Simulation summary

gaseous NbCl5(NMe3), name: pentachloro(trimethylamine)niobium | G0W0@ωB97X-D3(BJ)//ωB97X-D3(BJ) (remark: not checked against measurements) | ionisation energy of occupied level 19, counted from the highest, degenerate levels grouped 29.7 eV
gaseous Pt(OAc), name: (acetato)platinum | G0W0@ωB97X-D3(BJ)//ωB97X-D3(BJ) (remark: not checked against measurements) | ionisation energy of occupied level 19, counted from the highest, degenerate levels grouped 24.2 eV | ionisation energy of occupied level 20, counted from the highest, degenerate levels grouped 30.1 eV | ionisation energy of occupied level 21, counted from the highest, degenerate levels grouped 33.2 eV
gaseous NiCl2(AsH3), name: (arsine)dichloronickel | G0W0@ωB97X-D3(BJ)//ωB97X-D3(BJ) (remark: not checked against measurements) | ionisation energy of occupied level 19, counted from the highest, degenerate levels grouped 14.5 eV | ionisation energy of occupied level 20, counted from the highest, degenerate levels grouped 14.6 eV | ionisation energy of occupied level 21, counted from the highest, degenerate levels grouped 14.7 eV | ionisation energy of occupied level 22, counted from the highest, degenerate levels grouped 14.7 eV | ionisation energy of occupied level 23, counted from the highest, degenerate levels grouped 14.8 eV | ionisation energy of occupied level 24, counted from the highest, degenerate levels grouped 14.9 eV
gaseous IrCp(PF3), name: (cyclopentadienyl)(trifluorophosphine)iridium | G0W0@ωB97X-D3(BJ)//ωB97X-D3(BJ) (remark: not checked against measurements; a ground state's spin is unsure) | ionisation energy of occupied level 19, counted from the highest, degenerate levels grouped 15.7 eV | ionisation energy of occupied level 20, counted from the highest, degenerate levels grouped 16.9 eV | ionisation energy of occupied level 21, counted from the highest, degenerate levels grouped 18.2 eV | ionisation energy of occupied level 22, counted from the highest, degenerate levels grouped 18.5 eV | ionisation energy of occupied level 23, counted from the highest, degenerate levels grouped 18.6 eV | ionisation energy of occupied level 24, counted from the highest, degenerate levels grouped 18.7 eV